Simulation summary

PET-OMAD-S (machine-learned potential) run on MgZr2Rh (P4mm) finished: elastic constant C44 = 59.77 GPa, Poisson's ratio (Hill average) = 0.275, longitudinal speed of sound in a polycrystal = 4.722 km/s, transverse speed of sound in a polycrystal = 2.629 km/s, elastic Debye temperature = 325.9 K
SevenNet-0 (machine-learned potential) run on ordered Cs0.5K0.5S0.5Se0.5 (P3m1) finished: elastic constant C44 = 8.25 GPa, Poisson's ratio (Hill average) = 0.299, longitudinal speed of sound in a polycrystal = 2.726 km/s, transverse speed of sound in a polycrystal = 1.459 km/s, elastic Debye temperature = 144.1 K